Simulation summary

1. cubic LaS(100) on top of monoclinic AlGa<sub>3</sub>N<sub>4</sub>(010) [wurtzite (11-20)]: r2SCAN+rVV10 (remark: this method failed a lab check: work of separation) work of separation per unit area 1.22 J/m²